{"formula": "[Sc(C5H7O2)(OH)(H2O)3]⁺ cation in water", "case": "octahedral, singlet, ligand bound by 2 carbonyl O; ligand, in any protonation state: acetylacetonate", "xc": "B3LYP-D4/C-PCM with 12 explicit outer waters", "average of the Sc–O(C=O) bond lengths [Å]": 2.106, "mean bond length ⟨Sc–OH⟩ [Å]": 1.990, "mean Sc–O(water) bond distance [Å]": 2.188, "no. of H-bonds donated to outer H₂O": 7, "number of HOH···solute hydrogen bonds from the outer waters": 5}